{"compound": "rock-salt SiC", "space_group": "Fm-3m", "method": "PBE+D3(BJ)", "remark": "doubtful: it includes the strain energy of another functional's geometry", "relative energy vs. the P3m1 polymorph [meV atom⁻¹]": 665.2}